DD-RSH-CAM predicts that Cu incorporated on the Ti sublattice in tetragonal perovskite barium metatitanate (remark: further charges may be stable; By its imaginary polar vibration the perfect crystal would distort at 0 K, and these numbers are for the undistorted form) has a free-to-bound emission linewidth at 300 K (electron capture in charge state -1) of 0.69 eV.
r²SCAN with HSE06 band edges gives interstitial Mg in Mg2HfO4 (C2/m) a luminescence band width at 300 K for capture of a hole by the defect with charge +1 of 0.67 eV.
r²SCAN with HSE06 band edges gives La incorporated on the Sr sublattice in SrBi$_6$O$_4$(PO$_4$)$_4$ (P$\bar{1}$) a luminescence band width at 300 K for capture of a hole by the defect with charge 0 of 0.67 eV.
r²SCAN with HSE06 band edges gives O incorporated on the F sublattice in zinc fluorotitanate (ZnTiF$_6$) (R$\bar{3}$) a free-to-bound emission linewidth at 300 K (electron capture in charge state 0) of 0.89 eV.